Calculated properties

a-HfO2 with a surface OH coverage of 6.7 per nm², reaction O-H* + HfCl4 → O-HfCl3* + HCl at a full inhibitor layer of acetylacetone (enol) (bound by Hacac + OH* → C5H7O2* + H2O; 3.3 per nm²), supercell area 1.19 nm², p_gas = 10 Pa; transition-state theory on ωB97M-V//r2SCAN+rVV10 (remark: not checked against measurements; from a constrained structure, not a true saddle; one patch of a glass that a learned potential made; the inhibitors move aside, over an unknown barrier; the top may be a constrained point on the way into the layer; with estimated vibrations); log10 of the net rate per site in s⁻¹ at 150 °C, ignoring competing reactions: 1.0; log10 of the net rate per site in s⁻¹ at 250 °C, ignoring competing reactions: 0.5; log10 of the net rate per site in s⁻¹ at 350 °C, ignoring competing reactions: 0.3